DFT results

Crystal	Space group	Case	Functional	Remark	Result
amorphous InGaZnO4	-	In atom (bonded to 5 O and 1 H; to 5 O without the defect; 1.93 Å from the defect) at an O vacancy holding two H (charge 0; as one H on metal and a hydroxyl; the missing O was bonded to 3 In; nearest metals In at 2.0 Å, In at 2.1 Å, In at 2.3 Å, Zn at 3.0 Å and Zn at 3.2 Å)	DFT (r2SCAN)	such values missed their lab check, which had only other elements; a learned potential made the glass; it may ionize in a larger cell; includes a lasting rearrangement of the glass	¹¹⁵In C_Q 170 MHz; EFG asymmetry parameter η 0.87
polar orthorhombic (Pca21) HfO2 with Mg on 3.12% of the cation sites and compensating vacancies on 1.56% of the O sites	-	(001) film with ε_xx = ε_yy = +1% in the film plane, one Hf31MgO63 SQS supercell, homogeneous reversal, former spacer layers carrying the polarization afterwards and former polar layers acting as spacers	DFT-PBEsol	not checked against measurements	activation barrier for ferroelectric switching 36.3 meV per formula unit; energy difference between the reversed and initial states at fixed dopant positions 15.0 meV per formula unit; spontaneous polarisation along c, taken as half the switched charge 48.3 μC/cm2
methylated amorphous SiO2 (a model of SiOCH), with 2.8 Si-CH3 and 1.4 OH per nm²	-	methanesulfonic acid adsorbed, 1.45 nm² cell	transition-state theory on rev-vdW-DF2//r2SCAN+rVV10	not checked against measurements; one patch of a glass that a learned potential made; the slab may have a lower form	molecular desorption activation energy from the local Arrhenius slope at 250 °C 0.81 eV; log10 k_des (k_des in s⁻¹) for desorption of the intact molecule at 150 °C 8.0; log10 k_des (k_des in s⁻¹) for desorption of the intact molecule at 250 °C 9.9; log10 k_des (k_des in s⁻¹) for desorption of the intact molecule at 350 °C 11.1; log10 k_des (k_des in s⁻¹) for desorption of the intact molecule at 450 °C 12.0
RuAl	Pm-3m	free-standing 0.95 nm diameter [100] nanowire, 16 atoms per repeat, as Al8Ru8	DFT (r2SCAN)	not checked against measurements; magnetic here, unlike the bulk, perhaps spuriously	E − E_bulk per atom at 0 K 0.960 eV atom⁻¹; excess energy normalized by the nominal surface area at 0 K 2.76 J m-2
SnCl4 adsorbed on the hydroxylated monoclinic HfO2 (-111) surface (2.3 terminal OH/nm² and 2.3 bridging OH/nm²)	-	adsorbed without dissociation, 0.76/nm²	r2SCAN+rVV10	a bond of the surface opens	slab deformation energy 1.40 eV; energy cost of distorting the adsorbate from its free geometry to its adsorbed geometry 1.78 eV; interaction energy between the distorted adsorbate and distorted surface -5.35 eV; dispersion component of the adsorption energy from the nonlocal correlation functional -0.64 eV; ΔZPE of adsorption 0.03 eV; highest adsorbate harmonic frequency 373 1/cm
RuO3/Ru(10-11)	-	-	detailed balance with unit sticking on optB88-vdW//rev-vdW-DF2	the same calculation in rev-vdW-DF2 missed its lab check on binding energies	log10 of the desorption rate constant in s⁻¹ at 200 °C -40.0; log10 of the desorption rate constant in s⁻¹ at 300 °C -29.8; log10 of the desorption rate constant in s⁻¹ at 400 °C -22.7
single Cu atom on freestanding pristine monolayer 1T-HfSe2	-	-	RPBE on r2SCAN+rVV10 geometries	the same calculation in r2SCAN+rVV10 missed its lab check; may not be converged	transition-state energy for penetration relative to the free atom -0.09 eV
MoF4/Mo(110)	-	-	detailed balance with unit sticking on r2SCAN+rVV10//rev-vdW-DF2	the same calculation in rev-vdW-DF2 missed its lab check on binding energies	log10 of the desorption rate constant in s⁻¹ at 200 °C -27.8; log10 of the desorption rate constant in s⁻¹ at 300 °C -19.6; log10 of the desorption rate constant in s⁻¹ at 400 °C -13.9
the Σ43 (335)[1-10] symmetric tilt grain boundary in diamond-cubic Si	-	-	DFT (r2SCAN)	not checked against measurements; the cut leaves faces that lie above the crystal's plain ones; may depend on the cell's size	work of separation, W_sep 2.88 J m-2
amorphous sp²-bonded BN	-	reaction B-N + H2 → B-H + H-N of one molecule with one B-N bond, at one 1.48 Å bond picked for a low transition state, with the attacked B bonded to 3 N, and the leaving N to 3 B at angles of 102° and 143° to the bond	r2SCAN+rVV10	not checked against measurements; the glass is a bond-switching model	initial-state energy (molecule next to the bond) referenced to the free gas and the bare glass -0.18 eV
corundum (alumina)	-	La at the Al position, charge +1, spin 1/2, about C1 symmetry, nucleus: Al with 6 O at 1.78 to 2.22 Å, 2.22 Å from the atom with the most spin	DD-PBE0 on HSE06 geometries	-	quadrupole coupling constant C_Q(²⁷Al) -7.98 MHz; N↑ − N↓ in the atom's Voronoi cell -0.008 electrons
the reaction SiH2Cl2* → SiH2Cl* + Cl* on Si-terminated CoSi2(111) precovered with 16.1 Si per nm²	-	1.12 nm² cell	rev-vdW-DF2	this method missed its lab check on clean surfaces' barriers; the clean surface was searched harder than the layer; it binds differently on the clean surface	ΔE_TS relative to the clean surface (gas-phase reference for both) -0.08 eV